First-principles data

Calculations on MoO2Cl2 adsorbed on TiN(111), with a full layer of O in the places of the next N, and H on one O in three (0.93 nm² cell) with optB88-vdW//r2SCAN+rVV10 (remark: not checked against measurements; crowded by its periodic images; the adsorbed molecule is an ion) yield an adsorption energy for molecular (undissociated) adsorption, negative if favourable of -1.12 eV.

Calculations on tetrakis(dimethylamido)hafnium adsorbed on a full inhibitor layer of butylamine (bound by BuNH2 → C4H10N* + ½ H2; 6.1 per nm²) on clean (110) facet of W (surface cell area 1.48 nm²) with optB88-vdW//r2SCAN+rVV10 (remark: not checked against measurements) yield an adsorption energy for molecular (undissociated) adsorption, negative if favourable of -0.78 eV.

Calculations on tricarbonyl(trimethylenemethane)ruthenium adsorbed on a full inhibitor layer of 1,3-dimethylimidazol-2-ylidene (bound by IMe + H* → C5H9N2*; 0.7 per nm²) on non-crystalline SiO2 with 4.1 surface OH groups per square nanometer (surface cell area 1.45 nm²) with optB88-vdW//r2SCAN+rVV10 (remark: not checked against measurements; one patch of a glass that a learned potential made; the slab has a lower form) yield an adsorption energy for molecular (undissociated) adsorption, negative if favourable of -0.90 eV.

Calculations on tetrakis(tert-butoxo)hafnium adsorbed on amorphous HfO2 with 6.7 OH per nm² (2.39 nm² cell) with ωB97M-V//r2SCAN+rVV10 (remark: not checked against measurements; one patch of a glass that a learned potential made) yield an adsorption energy for molecular (undissociated) adsorption, negative if favourable of -2.71 eV.